Calculated properties

Crystal	Space group	System	Theory	Remark	Result
dissociative electron ionisation of isolated CuCl(C2H4) (products: CuCl, C2H4⁺, 2 e⁻)	-	-	PBE0-D3(BJ)//ωB97X-D3(BJ)	not checked against measurements	thermochemical threshold energy at 0 K 11.91 eV
4H-SiC	P63mc	S on Si's site, 4H polytype, charge 0, on the Si site with 4 C at 1.88 to 1.89 Å, atom: C with 3 Si at 1.77 to 1.78 Å, 2.5 Å from the defect	r²SCAN ΔSCF	such values missed their lab check	core-level C 1s binding-energy shift (relative to the same site in the perfect crystal) -2.07 eV; core-level C 1s binding-energy shift (relative to the mean over C's sites in the perfect crystal) -2.09 eV; initial-state part of the C 1s shift (relative to the same site in the perfect crystal) -1.69 eV; final-state (screening) part of the C 1s shift (relative to the same site in the perfect crystal) -0.38 eV
NiCl2(10-14)	-	reaction Ni* + 2 Cl* + 2 NMe3(g) → Ni vacancy + NiCl2(NMe3)2(g) at a top Ni atom (originally bonded to 5 Cl), 1.44 nm² cell	HSE06-D3(BJ)//r²SCAN+rVV10	not checked against measurements	overall reaction energy per atom removed 0.74 eV
amorphous indium zinc oxide (5:1 In:Zn) with one O replaced by N	-	where the host O had bonds of 1.90 Å to Zn and 2.09 and 2.22 Å to In, Fermi level at the bottom of the conduction band, with respect to 1/2 N2 and 1/2 O2	r2SCAN	a learned potential made the glass; not checked against measurements, and a related check on crystals missed; one site in one model	formation energy (charge -1) 5.07 eV
rhodium in place of an tungsten atom in amorphous W4N	-	averaged over the different sites	r2SCAN	a learned potential made the glass	Bader charge of Rh -0.76 e; Bader volume of Rh 16.7 Å³; magnetic moment of Rh 0.0 μB; distance from Rh to its nearest atom 2.36 Å
wurtzite GaN with 12.5% Ca and 12.5% Hf on the cation sublattice	-	cell and ions relaxed to zero stress, single Ga36Ca6Hf6N48 SQS cell	r²SCAN+rVV10	not checked against measurements	longitudinal sound speed along c at open circuit 6.54 km/s
bare W(110) surface versus an amorphous Si3N4 surface with 4.3 NH2 per nm² and 4.3 NH per nm²	-	initial uptake of HfCl4 after the inhibitor (dimethylamino)dimethyl(octyl)silane (100 Pa; a full layer wherever it stays), precursor gas at 10 Pa	transition-state theory on rev-vdW-DF2//r²SCAN+rVV10 (no better than guessing on published processes)	this method missed its lab check on sticking probabilities; first steps on ideal surfaces, not a film's selectivity; one patch of a glass that a learned potential made; the limits are for a further step that takes 1 s or no time; the slab has a lower form; this approach missed its lab check on selectivity; uptake on Si3N4 may be too high; uptake on W(110) is rough	lower limit of log10 of the uptake rate on W(110) over that on Si3N4 (350 °C) -8.2; upper limit of log10 of the uptake rate on W(110) over that on Si3N4 (350 °C) -6.4
one Ni atom on defect-free freestanding single-layer 1H-WS2	-	where the atom settles on the sheet	r²SCAN+rVV10	this method missed its lab check	distance from the sheet's mid-plane 2.50 Å
TaC	Fm-3m	interstitial N, most stable site, N next to 1 C, N taken from N2 gas	r2SCAN	not checked against measurements	solution energy (without zero-point energy) 3.90 eV; solution energy (with zero-point energy) 3.96 eV
amorphous HfO2 with 6.7 OH per nm²	-	reaction O-H* + Hf(NMe2)4 → O-Hf(NMe2)3* + HNMe2 (Hf(NMe2)4 = tetrakis(dimethylamido)hafnium) at a full inhibitor layer of trimethoxy(phenyl)silane (bound by SiPh(OMe)3 + H* → SiC8H11O2* + CH4O; 2.5 per nm²), 1.19 nm² cell, gas at 10 Pa	transition-state theory on HSE06-D3(BJ)//r²SCAN+rVV10	not checked against measurements; from a constrained structure, not a true saddle; one patch of a glass that a learned potential made; with estimated vibrations	log10 of the rate constant of the reaction from the adsorbed state in s⁻¹ (250 °C) -35.8
otherwise H-covered Si(110)	-	reaction SiH3Cl(g) → SiH2Cl* + H* (dissociative adsorption) at two bonded surface atoms (bare Si and bare Si), 1.25 nm² cell	transition-state theory on HSE06-D3(BJ)//r²SCAN+rVV10 with a ωB97M-V cluster correction	r2SCAN+rVV10 missed its lab check on barriers	log10 of the rate of crossing the barrier in s⁻¹ (from the gas at 1 Torr, per free site, 400 °C) 2.1; log10 of the rate of crossing the barrier in s⁻¹ (from the gas at 1 Torr, per free site, 600 °C) 2.0; log10 of the rate of crossing the barrier in s⁻¹ (from the gas at 1 Torr, per free site, 800 °C) 2.0; log10 of the rate of crossing the barrier in s⁻¹ (from the gas at 1 Torr, per free site, 1000 °C) 2.0; log10 of the rate constant of crossing the barrier in s⁻¹ (from the adsorbed state, 400 °C) 9.9; log10 of the rate constant of crossing the barrier in s⁻¹ (from the adsorbed state, 600 °C) 10.4
Ir(111) surface with a 1/4 ML (2×2) oxygen overlayer in fcc hollow sites	-	C atom (in C14H17Ru; bonded to 3 C and Ru; one of 2 alike) of the adsorbed product of the step Ru(EtCp)2 → C14H17Ru* + H* (Ru(EtCp)2 dissociates at a C-H bond of an ethyl's CH3), adsorbate coverage of 0.98 per nm²	PBEsol ΔSCF on r²SCAN+rVV10 geometries	not checked against measurements; the product may have lower forms	core-level C 1s binding-energy shift (relative to C bonded to 3 C and Ru in gaseous Ru(EtCp)2, after adding the adsorbate-free surface's work function) -0.15 eV
neutral Fe atom interacting with a neutral Pd atom in vacuum	-	lowest-energy electronic solution found, head-on encounter, energy as ECM	scalar-relativistic r²SCAN	not checked against measurements	distance of closest approach (at 1 eV) 1.711 Å; distance of closest approach (at 3 eV) 1.637 Å; distance of closest approach (at 10 eV) 1.481 Å; distance of closest approach (at 30 eV) 1.280 Å; distance of closest approach (at 100 eV) 1.029 Å; distance of closest approach (at 300 eV) 0.810 Å
an isolated pair of neutral F and Nb atoms	-	lowest electronic state found, relative to the separate atoms	scalar-relativistic MP2	not checked against measurements	interaction energy (1.3 Å apart) 4.718 eV; interaction energy (1.4 Å apart) -0.137 eV; interaction energy (1.5 Å apart) -2.973 eV
S at the coincidence interface of Cu(111) with Ta-terminated WC-type TaN(0001)	-	one solute atom per 0.66 nm², matched at 4:3 surface cells, rotated by 30°, TaN strained by -0.6% and -0.6%	r2SCAN	not checked against measurements; an idealized interface, with no sites tried inside the TaN; the host has moments that may be an artifact; the conductor would break within itself first	free-surface segregation energy from a substitutional site in bulk Cu (negative if bound) (solute on the TaN fracture surface) -4.69 eV
dissociation of adsorbed SiCl2F2 into adsorbed SiClF2 and an adsorbed Cl atom on Si-terminated PtSi(011) (axes b < a < c)	-	-	r²SCAN+rVV10//rev-vdW-DF2	the same calculation in rev-vdW-DF2 missed its lab check	activation barrier from the adsorbed reactant 0.48 eV; energy of the transition state relative to the gas-phase reactant 0.11 eV
gaseous TaI5	-	-	ωB97X-D3(BJ)	-	dipole moment 0.01 D
the aqueous conversion of [Ge(C2O4)(OH)2(H2O)2] (octahedral, singlet, ligand bound by 2 carboxyl O) to [Ge(C2O4)(OH)2(H2O)] (trigonal bipyramidal, singlet, ligand bound by 2 carboxyl O)	-	balanced by liquid water; ligand, in any protonation state: oxalate	ωB97M-V/SMD//B3LYP-D4 with 12 explicit outer waters and a learned potential's vibrations	not checked against measurements; unsure by about 10 kJ/mol	standard Gibbs energy change at 25 °C 13.0 kJ/mol
the gas-phase ion-pair formation e⁻ + WCp → W⁺ + Cp⁻ + e⁻	-	-	r²SCAN-D4//ωB97X-D3(BJ)	not checked against measurements; a ground state's spin is unsure; a structure keeps a stray imaginary mode	thermochemical threshold energy at 0 K 9.41 eV
solid Rh(C8H12)(C9H7) (C8H12 has SMILES CC1=C(C)C(C)=C1C, C9H7 has SMILES c1cc[c-]2cccc2c1)	-	molecular crystal, space group P21, 2 formula units per primitive cell, hypothetical packing copied from the Co analogue	PBE0-D4//rev-vdW-DF2	the same calculation in rev-vdW-DF2 missed its lab check on differences between like compounds	static sublimation energy (no vibrations) 95.0 kJ/mol; sublimation enthalpy at 298 K 89.6 kJ/mol; D4 dispersion part of the static sublimation energy 108.8 kJ/mol
FeAl	Pm-3m	(110) surface, 16.1 Å slab, relaxed in the 1×1 cell, cut between atomic planes 2.01 Å apart, with Fe and Al outermost on both sides	r2SCAN	a lower, probably false magnetic state was set aside	work function 4.68 eV
fcc Cu Σ9 (221)[1-10] symmetrical tilt grain boundary with Si impurity	-	solute coverage of one atom per 0.77 nm²	r2SCAN	not checked against measurements	free-surface segregation energy from a substitutional site in bulk Cu (negative if bound) (solute at its most stable site on either fracture surface) -0.42 eV
MoO2Br2* + H* → MoO2Br* + HBr* on Mo(110)	-	-	optB88-vdW//rev-vdW-DF2	the same calculation in rev-vdW-DF2 missed its lab check; only an estimate, as no saddle converged; the top lies below the separated reactants or products	activation barrier from the separately adsorbed reactants 2.14 eV
hydroxylated (-111) surface of monoclinic ZrO2, with 4.5 bridging OH groups per nm²	-	reaction C6H6N* + H* → aniline at a full inhibitor layer of aniline (bound by aniline + OH* → C6H6N* + H2O; 2.3 per nm²), slab cell with a surface area of 1.33 nm²	transition-state theory on HSE06-D3(BJ)//r²SCAN+rVV10	r2SCAN+rVV10 missed its lab check on layers' densities and losses	log10 of the net rate per site in s⁻¹, ignoring competing reactions (150 °C) -3.5; log10 of the net rate per site in s⁻¹, ignoring competing reactions (250 °C) 0.6; log10 of the net rate per site in s⁻¹, ignoring competing reactions (350 °C) 3.3; log10 of the net rate per site in s⁻¹, ignoring competing reactions (450 °C) 5.3